Calculated properties

clean rhenium (0001) surface, ordered monolayer of the thiol C8H18S (R-SH → RS* + ½ H2, R = octyl), 3.81 molecules per nm², 1 per cell by optB88-vdW on rev-vdW-DF2 geometries (remark: not checked against measurements) => reaction energy per molecule (from the uncoated surface and the gas, negative if favourable) -2.89 eV
clean rutile GeO2 (110) surface, ordered monolayer of the carboxylic acid C9H18O2 (R-COOH → RCOO* + H*, R = octyl, H* on a surface anion), 2.8 molecules per nm², 1 per cell by r2SCAN+rVV10 on rev-vdW-DF2 geometries (remark: not checked against measurements; sensitive to the slab's thickness) => reaction energy per molecule (from the uncoated surface and the gas, negative if favourable) -2.91 eV
clean gold (111) surface, ordered monolayer of the sulfonic acid C10H5F17O3S (R-SO3H → RSO3* + ½ H2, R = 1H,1H,2H,2H-perfluorodecyl), 2.75 molecules per nm², 1 per cell by r2SCAN+rVV10 on rev-vdW-DF2 geometries (remark: not checked against measurements; without the herringbone reconstruction) => reaction energy per molecule (from the uncoated surface and the gas, negative if favourable) -1.12 eV, work function of the uncoated surface 5.28 eV
hexagonal La2O3, clean (0001) surface, ordered monolayer of the sulfonic acid C18H38O3S (R-SO3H → RSO3* + H*, R = octadecyl, H* on a surface anion), 4.99 molecules per nm², 2 per cell by r2SCAN+rVV10 on rev-vdW-DF2 geometries (remark: not checked against measurements; includes a rearrangement of the surface) => reaction energy per molecule (from the uncoated surface and the gas, negative if favourable) -3.43 eV
unmodified RuAl (110) surface, ordered monolayer of the carboxylic acid C19H38O2 (R-COOH → RCOO* + ½ H2, R = octadecyl), 3.19 molecules per nm², 2 per cell by optB88-vdW on rev-vdW-DF2 geometries (remark: not checked against measurements; r2SCAN+rVV10's magnetism here may be an artefact) => reaction energy per molecule (from the uncoated surface and the gas, negative if favourable) -3.42 eV
clean copper (100) surface, ordered monolayer of the carboxylic acid C7H5F9O2 (R-COOH → RCOO* + ½ H2, R = 1H,1H,2H,2H-perfluorohexyl), 3.16 molecules per nm², 1 per cell by r2SCAN+rVV10 on rev-vdW-DF2 geometries (remark: not checked against measurements) => reaction energy per molecule (from the uncoated surface and the gas, negative if favourable) -1.68 eV, work function of the uncoated surface 4.66 eV
bare Pt(111), ordered monolayer of the phosphonic acid C2H7O3P (R-PO(OH)2 → RPO3H* + ½ H2, R = ethyl), 4.28 molecules per nm², 2 per cell by optB88-vdW on rev-vdW-DF2 geometries (remark: not checked against measurements) => reaction energy per molecule (from the uncoated surface and the gas, negative if favourable) -1.09 eV
bare WC(0001), ending in W, ordered monolayer of the carboxylic acid C13H26O2 (R-COOH → RCOO* + ½ H2, R = dodecyl), 5.47 molecules per nm², 2 per cell by optB88-vdW on rev-vdW-DF2 geometries (remark: not checked against measurements; a carboxylate has bent over, and binds through its carbon too) => reaction energy per molecule (from the uncoated surface and the gas, negative if favourable) -3.55 eV
clean rhodium (111) surface, ordered monolayer of the thiol C11H24S (R-SH → RS* + ½ H2, R = undecyl), 4.6 molecules per nm², 2 per cell by optB88-vdW on rev-vdW-DF2 geometries (remark: not checked against measurements) => reaction energy per molecule (from the uncoated surface and the gas, negative if favourable) -3.14 eV
bare (001) surface of the monoclinic polymorph of HfO2, ordered monolayer of the alcohol C10H5F17O (R-OH → RO* + H*, R = 1H,1H,2H,2H-perfluorodecyl, H* on a surface anion), 3.79 molecules per nm², 1 per cell by BEEF-vdW on rev-vdW-DF2 geometries (remark: not checked against measurements; the surface may rebuild to a lower form) => reaction energy per molecule (from the uncoated surface and the gas, negative if favourable) -2.32 eV
clean aluminum (111) surface, ordered monolayer of the alkyne C8H6 (R-C≡CH → RCC* + ½ H2, R = phenyl), 3.63 molecules per nm², 1 per cell by optB88-vdW on rev-vdW-DF2 geometries (remark: not checked against measurements; a thicker slab binds a little more weakly) => reaction energy per molecule (from the uncoated surface and the gas, negative if favourable) -1.01 eV
bare Ta(110), ordered monolayer of the alkyne C20H38 (R-C≡CH → RCC* + ½ H2, R = octadecyl), 4.35 molecules per nm², 1 per cell by optB88-vdW on rev-vdW-DF2 geometries (remark: not checked against measurements) => reaction energy per molecule (from the uncoated surface and the gas, negative if favourable) -5.83 eV
unmodified TiN (100) surface, ordered monolayer of the alkyne C12H5F17 (R-C≡CH → RCC* + ½ H2, R = 1H,1H,2H,2H-perfluorodecyl), 3.2 molecules per nm², 2 per cell by BEEF-vdW on rev-vdW-DF2 geometries (remark: not checked against measurements) => reaction energy per molecule (from the uncoated surface and the gas, negative if favourable) -1.12 eV, work function of the uncoated surface 3.14 eV
bare AlN(10-10), ordered monolayer of the phosphonic acid C12H27O3P (R-PO(OH)2 → RPO3H* + H*, R = dodecyl, H* on a surface anion), 3.24 molecules per nm², 1 per cell by r2SCAN+rVV10 on rev-vdW-DF2 geometries (remark: not checked against measurements; protons moved, so the layer isn't quite the equation's product) => reaction energy per molecule (from the uncoated surface and the gas, negative if favourable) -7.80 eV
unmodified ZrN (100) surface, ordered monolayer of the thiol C4H10S (R-SH → RS* + ½ H2, R = butyl), 4.77 molecules per nm², 1 per cell by optB88-vdW on rev-vdW-DF2 geometries (remark: not checked against measurements) => reaction energy per molecule (from the uncoated surface and the gas, negative if favourable) -2.37 eV
bare anatase TiO2(101), ordered monolayer of the phosphonic acid C11H23O3P (R-PO(OH)2 → RPO3H* + H*, R = undec-10-enyl, H* on a surface anion), 2.58 molecules per nm², 1 per cell by BEEF-vdW on rev-vdW-DF2 geometries (remark: not checked against measurements) => reaction energy per molecule (from the uncoated surface and the gas, negative if favourable) -2.32 eV